DFT results

Cu2GaFeO4 (P-6m2), +2.25% shear strain between [1-100] and [0001]
functional: BEEF-vdW
net magnetic moment μ: 0.59 μB per atom